Calculated properties

Within r²SCAN, Ti3Mn2Au (space group P4/mmm) is found to have a main component Vzz of the EFG tensor at Mn of 0.65 ×10²¹ V/m², an EFG asymmetry (Mn) of 0.00, a magnitude of CQ(Mn) of 5.21 MHz and a max. NQR freq. (Mn) of 1.56 MHz. Within r²SCAN+rVV10, La4Bi2TeSe (space group P2/m) is found to have a main component Vzz of the EFG tensor at Te of -3.37 ×10²¹ V/m², an EFG asymmetry (Te) of 0.34, a main component Vzz of the EFG tensor at Se of -1.77 ×10²¹ V/m² and an EFG asymmetry (Se) of 0.54. Within r²SCAN, V4SnGeN2 (space group P-6m2) is found to have a main component Vzz of the EFG tensor at N of -0.17 ×10²¹ V/m², an EFG asymmetry (N) of 0.00, a magnitude of CQ(N) of 0.085 MHz and a max. NQR freq. (N) of 0.064 MHz. Within r²SCAN, Ca2Ag4In5 (space group Immm) is found to have a main component Vzz of the EFG tensor at Ca of 1.98 ×10²¹ V/m², an EFG asymmetry (Ca) of 0.07, a magnitude of CQ(Ca) of 1.95 MHz, a max. NQR freq. (Ca) of 0.418 MHz, a main component Vzz of the EFG tensor at Ag of -4.48 ×10²¹ V/m² and an EFG asymmetry (Ag) of 0.49. Cs3BaPb2F9 (space group P-3m1) was studied in r²SCAN, where its main component Vzz of the EFG tensor at Ba equals -9.08 ×10²¹ V/m², its EFG asymmetry (Ba) equals 0.00, its magnitude of CQ(Ba) equals 51.8 MHz, its max. NQR freq. (Ba) equals 25.9 MHz, its main component Vzz of the EFG tensor at Pb equals 1.31 ×10²¹ V/m² and its EFG asymmetry (Pb) equals 0.00. Pu3AgK4Se8 (space group R-3m, no. 166) was studied in r²SCAN+rVV10, where its main component Vzz of the EFG tensor at Ag equals 1.39 ×10²¹ V/m² and its EFG asymmetry (Ag) equals 0.00. Al2Ag4Ca (space group I4/mmm, no. 139) was studied in r²SCAN, where its main component Vzz of the EFG tensor at Ca equals 0.28 ×10²¹ V/m², its EFG asymmetry (Ca) equals 0.00, its magnitude of CQ(Ca) equals 0.277 MHz, its max. NQR freq. (Ca) equals 0.059 MHz, its main component Vzz of the EFG tensor at Ag equals 6.97 ×10²¹ V/m² and its EFG asymmetry (Ag) equals 0.02. Ni5Co (space group Cmmm, no. 65) was studied in r²SCAN, where its main component Vzz of the EFG tensor at Co equals 2.52 ×10²¹ V/m², its EFG asymmetry (Co) equals 0.42, its magnitude of CQ(Co) equals 25.6 MHz and its max. NQR freq. (Co) equals 5.39 MHz. orthorhombic TaAgO3 (space group Cmcm, no. 63) was studied in r²SCAN, where its main component Vzz of the EFG tensor at Ta equals 0.89 ×10²¹ V/m², its EFG asymmetry (Ta) equals 0.61, its magnitude of CQ(Ta) equals 68.4 MHz and its max. NQR freq. (Ta) equals 14.1 MHz. Within r²SCAN+U, CoZnTeO6 (space group P-31c, no. 163) is found to have a main component Vzz of the EFG tensor at Zn of -1.09 ×10²¹ V/m², an EFG asymmetry (Zn) of 0.00, a magnitude of CQ(Zn) of 3.22 MHz, a max. NQR freq. (Zn) of 0.966 MHz, a main component Vzz of the EFG tensor at Co of 13.6 ×10²¹ V/m² and an EFG asymmetry (Co) of 0.02. NiNbZrP (space group P21/m, no. 11) was studied in r²SCAN, where its main component Vzz of the EFG tensor at Zr equals -3.08 ×10²¹ V/m², its EFG asymmetry (Zr) equals 0.80, its magnitude of CQ(Zr) equals 13.1 MHz, its max. NQR freq. (Zr) equals 3.58 MHz, its main component Vzz of the EFG tensor at Nb equals -1.66 ×10²¹ V/m² and its EFG asymmetry (Nb) equals 1. Within r²SCAN+rVV10, ordered TlBr0.4Cl0.6 (space group C2/m, no. 12) is found to have a main component Vzz of the EFG tensor at Br of -2.15 ×10²¹ V/m², an EFG asymmetry (Br) of 0.32, a magnitude of CQ(Br) of 16.0 MHz and a max. NQR freq. (Br) of 8.16 MHz.